Simulation summary

the gas-phase dissociative ionization e⁻ + Co(acac)(C4H6) → Co(acac)⁺ + 1,3-C4H6 + 2 e⁻, acac: acetylacetonato, ligand: butadiene; B2GP-PLYP-D3(BJ)//ωB97X-D3(BJ) (remark: not checked against measurements); thermochemical threshold energy at 0 K 8.20 eV
gas-phase dissociative ionization e⁻ + WOCl$_{4}$(py) → WOCl$_{3}$(py)⁺ + Cl + 2 e⁻, py: pyridine; PBE0-D3(BJ)//ωB97X-D3(BJ) (remark: not checked against measurements); thermochemical threshold energy at 0 K 9.77 eV
gas-phase dissociative ionization e⁻ + TeMe(OSiMe3) → TeMe + OSiMe3⁺ (rearranged) + 2 e⁻; r2SCAN-D4//ωB97X-D3(BJ) (remark: not checked against measurements); thermochemical threshold energy at 0 K 8.72 eV
gas-phase dissociative electron attachment e⁻ + MoF5(hmds) → MoF4(hmds) + F⁻, hmds: bis(trimethylsilyl)amido; PBE0-D3(BJ)//ωB97X-D3(BJ) (remark: not checked against measurements); thermochemical threshold energy at 0 K 0.00 eV
gas-phase dissociative electron attachment e⁻ + YCp2H → YCp2⁻ + H; r2SCAN-D4//ωB97X-D3(BJ) (remark: not checked against measurements); thermochemical threshold energy at 0 K 2.61 eV
gas-phase ion-pair formation e⁻ + MnCp(C2Me2)(CO) → MnCp(C2Me2)⁻ + CO⁺ + e⁻, C2Me2: 2-butyne; ωB97M-V//ωB97X-D3(BJ) (remark: not checked against measurements; a ground state's spin is unsure); thermochemical threshold energy at 0 K 14.39 eV
gas-phase dissociative electron attachment e⁻ + MnCp(CO)2(NH3) → MnCp(CO)2⁻ + NH3; ωB97M-V//ωB97X-D3(BJ) (remark: not checked against measurements; the double hybrid and the other functionals disagree); thermochemical threshold energy at 0 K -0.21 eV
gas-phase dissociative electron attachment e⁻ + SnEt2Cl2 → SnEt2Cl + Cl⁻; CCSD(T)//ωB97X-D3(BJ) (remark: not checked against measurements); thermochemical threshold energy at 0 K 0.56 eV
the gas-phase dissociative electron attachment e⁻ + P(iPr)3 → P(iPr)2 + iPr⁻; B2GP-PLYP-D3(BJ)//ωB97X-D3(BJ) (remark: not checked against measurements); thermochemical threshold energy at 0 K 3.04 eV
gas-phase dissociative ionization e⁻ + MoCpCl2 → MoCl2 + Cp⁺ + 2 e⁻; CCSD(T)//ωB97X-D3(BJ) (remark: not checked against measurements); thermochemical threshold energy at 0 K 12.34 eV
the gas-phase dissociative ionization e⁻ + CoF(iPr-amd) → CoF⁺ + iPr-amd + 2 e⁻, iPr-amd: N,N'-diisopropylacetamidinato; PBE0-D3(BJ)//ωB97X-D3(BJ) (remark: not checked against measurements); thermochemical threshold energy at 0 K 12.67 eV
gas-phase dissociative electron attachment e⁻ + Al(OH)(Me-amd)2 → Al(OH)(Me-amd)⁻ + Me-amd, Me-amd: N,N'-dimethylacetamidinato; ωB97M-V//ωB97X-D3(BJ) (remark: not checked against measurements); thermochemical threshold energy at 0 K 4.28 eV
gas-phase dissociative electron attachment e⁻ + TaCl4(hfac) → TaCl3(hfac)⁻ + Cl, hfac: hexafluoroacetylacetonato; r2SCAN-D4//ωB97X-D3(BJ) (remark: not checked against measurements); thermochemical threshold energy at 0 K 0.36 eV
electron-impact dissociative ionization of gaseous PCl$_{2}$(hmds) to neutral PCl$_{2}$ and a rearranged hmds⁺ cation, with 2 electrons leaving, hmds: bis(trimethylsilyl)amido; ωB97M-V//ωB97X-D3(BJ) (remark: not checked against measurements); thermochemical threshold energy at 0 K 9.28 eV
the gas-phase dissociative electron attachment e⁻ + ScCp2(SiH3) → ScCp2 + SiH3⁻; PBE0-D3(BJ)//ωB97X-D3(BJ) (remark: not checked against measurements); thermochemical threshold energy at 0 K 1.10 eV
gas-phase ion-pair formation e⁻ + Ti(OMe)3(OSiMe3) → Ti(OMe)3⁺ + OSiMe3⁻ + e⁻; B2GP-PLYP-D3(BJ)//ωB97X-D3(BJ) (remark: not checked against measurements); thermochemical threshold energy at 0 K 8.49 eV